{"formula": "cubic lead hafnium oxide", "xc": "r2SCAN+rVV10", "net magnetic moment μ [μB/atom]": 0.00}
{"formula": "sodium cuprate(III) (NaCuO2)", "sg": "C2/m, No. 12", "xc": "HSE06", "calculated minimum vertical gap between the valence and conduction bands [eV]": 2.91}